{"compound": "aqueous cleavage of the Sn-O bond of Sn(OH)3-OIn(OH)2(H2O) (a cluster model of an oxide of In, Ga, Zn or Sn, such as IGZO or ITO) by HF with H3O⁺", "system": "explicit solvation by 3 further H2O, 1 mol/L etchant with its constituents already together, a pathway other than the lowest identified, initiated by coordination of the new group to the metal", "method": "PBE0-D3(BJ)/SMD//B3LYP-D4", "remark": "this method missed its lab check; the metal has fewer neighbors than in many solids, so may react far more easily than its film; the metal may hold too few waters; ωB97M-V's barriers on metals are below measured ones; forms with a further bridge, which can be much lower, were left out", "Gibbs free energy barrier at 25 °C (largest rise from the reactants or any preceding minimum) [kJ mol⁻¹]": 53.6}
{"compound": "aqueous cleavage of the Si-H bond of Si-H at a corner of a ten-atom cage cut from silicon and capped with H, as on a (111) face (a cluster model of silicon) by HF2⁻", "system": "3 extra explicit H2O, [etchant] = 1 M, associative pathway", "method": "ωB97M-V/SMD//B3LYP-D4", "remark": "this method missed its lab check", "Gibbs free energy barrier at 25 °C (largest rise from the reactants or any preceding minimum) [kJ mol⁻¹]": 123.5, "log₁₀(k_TST/s⁻¹) per bond (25 °C, [etchant] = 1 M)": -8.8, "log_10 of the per-bond second-order Eyring rate constant (M⁻¹ s⁻¹) at 25 °C in the dilute limit": -8.8}
{"compound": "the aqueous cleavage of the Si-Si bond of SiH(SiH3)2-SiH3 (a cluster model of silicon) by NH2O⁻", "system": "3 further explicit waters, etchant at 1 mol/L, associative path", "method": "PBE0-D3(BJ)/SMD//B3LYP-D4", "remark": "this method missed its lab check", "Gibbs free energy barrier at 25 °C (largest rise from the reactants or any preceding minimum) [kJ mol⁻¹]": 82.2, "log₁₀(k_TST/s⁻¹) per bond (25 °C, [etchant] = 1 M)": -1.6}
{"compound": "the aqueous cleavage of the Si-N bond of Si(NH2)3-NHSiH3 (a cluster model of silicon nitride) by F⁻ with NH4⁺", "system": "3 further explicit waters, etchant at 1 mol/L, its parts already together, associative path", "method": "PBE0-D3(BJ)/SMD//B3LYP-D4", "remark": "this method missed its lab check; probably overstates the barrier, as another protonated group would leave first; ωB97M-V's Si-N barriers are far below those from measured etch rates", "Gibbs free energy of activation ΔG‡ at 25 °C for the greatest climb from the reactants or any previously reached minimum (whether or not on the path) [kJ mol⁻¹]": 51.6, "log10 of the Eyring rate constant per bond (s⁻¹) at 25 °C and 1 M preassociated etchant": 3.7}
{"compound": "aqueous cleavage of the Sn-O bond of Sn(OH)3-OZn(OH)(H2O)2 (a cluster model of an oxide of In, Ga, Zn or Sn, such as IGZO or ITO) by HCl", "system": "extra explicit H2O: 3, etchant: 1 mol/L, preassociated, pathway: metal binds incoming ligand first", "method": "PBE0-D3(BJ)/SMD//B3LYP-D4", "remark": "this method missed its lab check; the metal has fewer neighbors than in many solids, so may react far more easily than its film; the metal may hold too few waters; ωB97M-V's barriers on metals are below measured ones; forms with a further bridge, which can be much lower, were left out", "Gibbs free energy barrier at 25 °C (largest rise from the reactants or any preceding minimum) [kJ mol⁻¹]": 58.7, "log10 of the Eyring rate constant per bond (s⁻¹) at 25 °C and 1 M preassociated etchant": 2.5}
{"compound": "Si–F bond cleavage in Si(OH)₂F-F by OH⁻ in aqueous solution", "system": "3 additional explicit water molecules, 1 M etchant, associative pathway, not the lowest path found", "method": "DLPNO-CCSD(T)/CBS//B3LYP-D4 plus ωB97M-V/SMD solvation", "remark": "this method missed its lab check", "Gibbs free energy barrier at 25 °C (largest rise from the reactants or any preceding minimum) [kJ mol⁻¹]": 62.6}
{"compound": "HF₂⁻-induced cleavage in water of the Si-Cl bond of Si(OSiH₃)₃-Cl (a model cluster for SiO₂ containing Cl residues)", "system": "adduct-free direct alternative to the lowest reaction path identified, at 1 M etchant with 3 more explicit waters", "method": "LC-ωPBE-D3(BJ)/SMD//B3LYP-D4", "remark": "this method missed its lab check", "Gibbs free energy barrier at 25 °C (largest rise from the reactants or any preceding minimum) [kJ mol⁻¹]": 58.7}
{"compound": "Al-Sb bond oxidation in an aqueous medium with H₂O₂ as the oxidizing agent (AlSb represented by an Al(OH)₂(H₂O)-SbH₂ cluster)", "system": "3 extra explicit H2O, [etchant] = 1 M, multistep oxidation, not the lowest path found", "method": "ωB97M-V/SMD//B3LYP-D4", "remark": "this method missed its lab check; the metal has fewer neighbors than in many solids, so may react far more easily than its film; the metal may hold too few waters; ωB97M-V's barriers on metals are below measured ones", "Gibbs free energy barrier at 25 °C (largest rise from the reactants or any preceding minimum) [kJ mol⁻¹]": 64.3}
{"compound": "cleavage of the Si–O bond of Si(CH₃)(OH)₂–OSiH₃, a molecular model of a low-κ organosilicate dielectric, by a pair of HF molecules in water", "system": "associative reaction path, 1 M etchant as a preformed complex, 3 added explicit waters", "method": "ωB97M-V/C-PCM//B3LYP-D4", "remark": "this method missed its lab check", "Gibbs free energy barrier at 25 °C (largest rise from the reactants or any preceding minimum) [kJ mol⁻¹]": 77.9, "log10 of the Eyring rate constant per bond (s⁻¹) at 25 °C and 1 M preassociated etchant": -0.9}
{"compound": "aq. HO₂⁻ oxidation of SiH(OH)₂-GeH₃ (Si-Ge bond, cluster model for SiGe)", "system": "3 extra explicit H2O, [etchant] = 1 M, multistep oxidation, not the lowest path found", "method": "ωB97M-V/SMD//B3LYP-D4", "remark": "this method missed its lab check; ωB97M-V's barriers for Ge and SiGe are far above those from measured etch rates", "Gibbs free energy barrier at 25 °C (largest rise from the reactants or any preceding minimum) [kJ mol⁻¹]": 44.6}
{"compound": "Ge-H bond cleavage in Ge(SiH₃)(OH)₂-H (a cluster model of SiGe) by F⁻ in aqueous solution", "system": "3 additional explicit water molecules, 1 M etchant, associative pathway, not the lowest path found", "method": "ωB97M-V/C-PCM//B3LYP-D4", "remark": "this method missed its lab check; ωB97M-V's barriers for Ge and SiGe are far above those from measured etch rates", "Gibbs free energy barrier at 25 °C (largest rise from the reactants or any preceding minimum) [kJ mol⁻¹]": 129.3}
{"compound": "HF-mediated Si–O bond scission in the SiO₂ model cluster Si(OH)F₂-OSi(OH)₃ in water", "system": "3 additional explicit water molecules, 1 M etchant, associative pathway, not the lowest path found", "method": "ωB97M-V/SMD//B3LYP-D4", "remark": "this method missed its lab check", "Gibbs free energy barrier at 25 °C (largest rise from the reactants or any preceding minimum) [kJ mol⁻¹]": 37.2}
{"compound": "Ti-N scission by H₂PO₄⁻ at an oxidized Ti nitride surface (aqueous, cluster model Ti(OH)₃-NHTi(OH)₃)", "system": "3 extra explicit H2O, [etchant] = 1 M, incoming ligand coordinates to the metal first", "method": "r2SCAN-D4/SMD//B3LYP-D4", "remark": "this method missed its lab check; the metal has fewer neighbors than in many solids, so may react far more easily than its film; the metal may hold too few waters; ωB97M-V's barriers on metals are below measured ones; forms with a further bridge, which can be much lower, were left out", "Gibbs free energy barrier at 25 °C (largest rise from the reactants or any preceding minimum) [kJ mol⁻¹]": 22.1, "log₁₀(k_TST/s⁻¹) per bond (25 °C, [etchant] = 1 M)": 8.9}
{"compound": "aqueous-phase F⁻ attack that cleaves the Si–N bond of the SiN_x model cluster Si(OH)₃-NH₂", "system": "2 extra explicit H2O, [etchant] = 1 M, associative pathway", "method": "ωB97M-V/SMD//B3LYP-D4", "remark": "this method missed its lab check; ωB97M-V's Si-N barriers are far below those from measured etch rates", "Gibbs free energy barrier at 25 °C (largest rise from the reactants or any preceding minimum) [kJ mol⁻¹]": 33.9, "log₁₀(k_TST/s⁻¹) per bond (25 °C, [etchant] = 1 M)": 6.9, "log_10 of the per-bond second-order Eyring rate constant (M⁻¹ s⁻¹) at 25 °C in the dilute limit": 6.9}
{"compound": "the aqueous cleavage of the Ge-Ge bond of Ge(SiH3)2(OH)-GeH3 (a cluster model of SiGe) by HF", "system": "3 further explicit waters, etchant at 1 mol/L, direct path with no adduct", "method": "PBE0-D3(BJ)/SMD//B3LYP-D4", "remark": "this method missed its lab check; ωB97M-V's barriers for Ge and SiGe are far above those from measured etch rates", "Gibbs free energy barrier at 25 °C (largest rise from the reactants or any preceding minimum) [kJ mol⁻¹]": 139.1, "log₁₀(k_TST/s⁻¹) per bond (25 °C, [etchant] = 1 M)": -11.6}
{"compound": "aqueous-phase reaction of H2O with Si(SiH₃)₂(OH)-SiH₃ (Si cluster model) that breaks the Si-Si bond", "system": "associative mechanism in pure water, 2 extra explicit H2O, alternative to the lowest-energy path found", "method": "ωB97M-V/SMD//B3LYP-D4", "remark": "this method missed its lab check", "Gibbs free energy barrier at 25 °C (largest rise from the reactants or any preceding minimum) [kJ mol⁻¹]": 120.0}